## RuTi (space group Pm-3m), F trapped at a vacancy of Ru, F next to 1 Ru and 4 Ti
PBEsol on rescaled r²SCAN geometries results
remark: not checked against measurements
vacancy trapping energy of interstitial fluorine neglecting zero-point energy (positive when trapping is favorable): 3.57 eV
zero-point-corrected vacancy binding energy E_bind of interstitial F (ZPE from r2SCAN, positive when binding is favorable): 3.57 eV

## VSi2 (space group No. 180), fluorine trapped by the vanadium vacancy, F coordinated by 3 Si
PBEsol on rescaled r²SCAN geometries results
remark: not checked against measurements
vacancy trapping energy of interstitial fluorine neglecting zero-point energy (positive when trapping is favorable): 2.74 eV
zero-point-corrected vacancy binding energy E_bind of interstitial F (ZPE from r2SCAN, positive when binding is favorable): 2.77 eV

## MoP (space group No. 187), V_Mo–F complex, 2 Mo and 4 P around the fluorine atom
PBEsol on rescaled r²SCAN geometries results
remark: not checked against measurements
vacancy trapping energy of interstitial fluorine neglecting zero-point energy (positive when trapping is favorable): 2.17 eV
zero-point-corrected vacancy binding energy E_bind of interstitial F (ZPE from r2SCAN, positive when binding is favorable): 2.19 eV

## TiTaN2 (space group No. 141), V_N–F complex, F, neighbours: 3×Ta, 3×Ti, 12×N
PBEsol on rescaled r²SCAN geometries results
remark: not checked against measurements; the real crystal is probably full of vacancies, unlike this ideal one
vacancy trapping energy of interstitial fluorine neglecting zero-point energy (positive when trapping is favorable): 4.54 eV
zero-point-corrected vacancy binding energy E_bind of interstitial F (ZPE from r2SCAN, positive when binding is favorable): 4.58 eV

## Nb4N3 (space group No. 139), V_Nb–F complex, most stable of the nonequivalent Nb vacancy sites, F with 5 Nb and 12 N neighbors
DFT-r2SCAN results
remark: not checked against measurements; the lowest interstitial has a host atom off its site, which may take a high barrier to reach
vacancy trapping energy of interstitial fluorine neglecting zero-point energy (positive when trapping is favorable): 2.09 eV
binding energy E_b between the vacancy and the F interstitial (zero-point vibrations included, positive if binding is favourable): 2.09 eV